* SiGe₅N₈ [Pm]: HSE06@PBE calculated electronic band gap 4.0 eV
* HfZrTi₂Se₈ [Pmm2], +3.6% shear strain between [100] and [010]: HSEsol calculated electronic band gap 0.5 eV